Simulation summary

Calculations on interstitial nitrogen atom at a 90° Shockley partial dislocation in Si (space group Fd-3m) (Burgers vector 1/6⟨112⟩, line along ⟨110⟩, glide plane (111), core structure: glide set, with the double-period reconstruction, one defect per 15.4 Å of line) with r2SCAN (remark: this method missed its lab check) yield a defect–dislocation binding energy at EF = EV + 0.07 eV, positive for attraction of 1.71 eV and a defect–dislocation binding energy at EF = EV + 0.59 eV, positive for attraction of 1.70 eV. Calculations on Si-site In impurity at the basal 90° Shockley partial dislocation with C core in SiC (space group P6_3mc) (4H polytype, Burgers vector 1/3⟨1-100⟩, line along ⟨11-20⟩, glide plane (0001), core structure: glide set, with the double-period reconstruction, one defect per 12.3 Å of line) with r2SCAN (remark: this method missed its lab check in Si) yield a binding energy to the dislocation in charge state -1 (positive = attractive) of 1.17 eV and a binding energy to the dislocation in charge state 0 (positive = attractive) of 1.33 eV.